- AlGa2InP4 (space group P1, no. 1), neutral vacant gallium site (site 2 of 2), 48-atom cell, from the pure elements: DFT-r2SCAN (remark: doubtful) formation energy 4.95 eV
- IrNiCu2Al4 (space group Cmm2), neutral Ir-on-Ni antisite, 32-atom cell, from the pure elements: PET-OMat-S (machine-learned potential) formation energy -1.16 eV
- CuPd6Nb (space group P4/mmm, no. 123), neutral copper on the palladium site (next to 4 Cu and 8 Pd), 32-atom cell, from the pure elements: OFR2 (remark: doubtful: it includes the strain energy of another functional's geometry) formation energy 0.12 eV
- MoSnTe4 (space group P-6m2, no. 187), neutral tin interstitial, 24-atom cell, from the pure elements: PET-OMAD-S (machine-learned potential) (remark: doubtful: it includes the strain energy of another functional's geometry) formation energy -0.17 eV
- yttrium(III) selenide (Y2Se3) (space group C2/m, no. 12), neutral vacant yttrium site (site 2 of 3), 30-atom cell, Se-rich: DFT-r2SCAN formation energy 3.38 eV
- GaIn6P4As3 (space group Cm, no. 8), neutral vacant arsenic site (site 1 of 3), 28-atom cell, from the pure elements: DFT-r2SCAN formation energy 3.01 eV
- NaBiF6 (space group R-3), neutral Na vacancy, 32-atom cell, from the pure elements: DFT-r2SCAN formation energy 8.38 eV
- Ga6Se5S, neutral Se vacancy (site 4 of 5) in a sheet, 36-atom cell, from the pure elements: SevenNet-l3i5 (machine-learned potential) (remark: doubtful: this method may have relaxed the cell to another structure than the given one) formation energy 2.06 eV